Simulation summary

barium hafnium selenide (Ba<sub>5</sub>Hf<sub>4</sub>Se<sub>13</sub>) (I4/mmm); MACE-MPA-0 (machine-learned potential); elastic constant C44: 18.04 GPa; Poisson's ratio (Hill average): 0.296; longitudinal speed of sound in a polycrystal: 3.676 km/s; transverse speed of sound in a polycrystal: 1.980 km/s; elastic Debye temperature: 212.9 K
Ru-Cu-Al compound RuCu<sub>3</sub>Al<sub>3</sub> (R3m); DFT (PBEsol); volume: 13 Å³/atom
L12 Au<sub>3</sub>Cu, (110) biaxial strain, ε = +1%; DFT-LDA (remark: doubtful); density of states within about 0.2 eV of the Fermi level: 0.325 states/eV per atom; mean Fermi velocity: 8.328 10⁵ m/s
cesium gold antimonide (Cs<sub>2</sub>AuSb) (Cmcm); hybrid DFT (HSE06); calculated band gap: 1.7 eV